Q: What does r²SCAN+U give for tetragonal Sr7Mn2O11 (I4/mmm)?
A: The magnetic moment is 0.00 Bohr magnetons per atom.

Q: What does r2SCAN meta-GGA give for orthorhombic K2PtS (Cmcm)?
A: The magnetic moment is 0.00 Bohr magnetons per atom.

Q: What does r²SCAN+rVV10 give for rhombohedral PaOF3 (R3m)?
A: The magnetic moment is 0.00 Bohr magnetons per atom.

Task: estimate the r2SCAN meta-GGA result for orthorhombic chromium sesquisulfide (Cr2S3) (Pbcn).
Answer: magnetic moment 1.20 Bohr magnetons per atom

Q: What does r2SCAN meta-GGA give for trigonal NaVWO6 (P3)?
A: The magnetic moment is 0.00 Bohr magnetons per atom.

Task: estimate the r²SCAN+rVV10 result for tetragonal Ta8CoTe (P4/nmm).
Answer: magnetic moment 0.11 Bohr magnetons per atom

Task: estimate the HSE06 hybrid DFT result for KMgP (P4/nmm).
Answer: magnetic moment 0.00 Bohr magnetons per atom

Q: What does DFT (PBE) give for tetragonal Hf2Ni2Sn (P42/mnm)?
A: The magnetic moment is 0.00 Bohr magnetons per atom.

Task: estimate the r²SCAN+rVV10 result for HfTa5Se3 (Pmmn).
Answer: magnetic moment 0.00 Bohr magnetons per atom

Task: estimate the r2SCAN meta-GGA result for hexagonal Ce2In (P63/mmc) (remark: the magnetic order is undecided).
Answer: magnetic moment 0.02 Bohr magnetons per atom

Task: estimate the r2SCAN meta-GGA result for monoclinic KPbO(BO3) (P21/m).
Answer: magnetic moment 0.00 Bohr magnetons per atom

Task: estimate the r²SCAN+U result for monoclinic cobalt orthovanadate (Co3V2O8) (C2/m).
Answer: magnetic moment 0.23 Bohr magnetons per atom

Q: What does DFT (PBE) give for tetragonal GdScRh2 (P4/mmm)?
A: The magnetic moment is 0.00 Bohr magnetons per atom.

Task: estimate the r²SCAN+rVV10 result for rhombohedral CsTaI6 (R-3m).
Answer: magnetic moment 0.00 Bohr magnetons per atom

Q: What does r²SCAN+rVV10 give for CsVF6 (P63mc)?
A: The magnetic moment is 0.00 Bohr magnetons per atom.

Q: What does r2SCAN meta-GGA give for orthorhombic CuHgSi2O6 (Imma) (remark: the magnetic order is undecided)?
A: The magnetic moment is 0.10 Bohr magnetons per atom.

Task: estimate the r²SCAN+U result for monoclinic FeGeVO5 (C2/c).
Answer: magnetic moment 0.38 Bohr magnetons per atom

Task: estimate the r2SCAN meta-GGA result for CaEu3Si2O8 (P-3m1).
Answer: magnetic moment 1.50 Bohr magnetons per atom

Q: What does r2SCAN meta-GGA give for tetragonal Mn6Ru2Ag (I4/mmm)?
A: The magnetic moment is 0.00 Bohr magnetons per atom.

Task: estimate the r²SCAN+U result for cubic BaNi2F6 (Fm-3m).
Answer: magnetic moment 0.00 Bohr magnetons per atom

Q: What does r2SCAN meta-GGA give for tetragonal ordered Hf0.5Ti0.5Ni3 (P4/mmm)?
A: The magnetic moment is 0.00 Bohr magnetons per atom.

Q: What does r2SCAN meta-GGA give for Ca2Os2O7 (Fd-3m)?
A: The magnetic moment is 0.55 Bohr magnetons per atom.

Task: estimate the r2SCAN meta-GGA result for RbHg2 (I41/amd).
Answer: magnetic moment 0.00 Bohr magnetons per atom

Task: estimate the r2SCAN meta-GGA result for monoclinic potassium magnesium carbonate (K2Mg(CO3)2) (Cm).
Answer: magnetic moment 0.00 Bohr magnetons per atom